Simulation summary

## Ge [Fd-3m], perfect screw dislocation, Burgers vector 1/2⟨110⟩, line along ⟨110⟩, lowest core structure found, dipole array with cores 20 Å apart
r²SCAN results
remark: not checked against measurements; the cell has little or no gap, so it may not be converged
d_min(Ge-Ge) at the core: 2.38 Å
max. Ge-Ge bond length (dislocation core): 2.60 Å